clean Si(111)-2×2 with adatoms, band of the antisymmetric deformation of SnH3 bonded to Si (2 modes per cell) at the reacting site after the step SnH4(g) → SnH3* + H* (at an adatom and the nearest rest atom (bare Si and bare Si)), A_cell = 1.5 nm²
functional: rev-vdW-DF2
remark: the product may have lower forms
intensity-weighted band center in the harmonic approximation: 682 cm^-1

a-InGaZnO₄ at a low density of 5.53 g/cm³, O atom (bonded to 1 In, 1 Ga and 2 Zn; 3.03 Å from the defect) at an O vacancy (charge 0; the missing O was bonded to 2 In and 1 Ga; nearest metals In at 1.5 Å, Ga at 1.7 Å, In at 2.5 Å, Zn at 3.2 Å and In at 3.5 Å)
functional: HSE06 on r²SCAN geometries
remark: such values missed their lab check; a learned potential made the glass
¹⁷O quadrupole coupling constant (C_Q): 3.17 MHz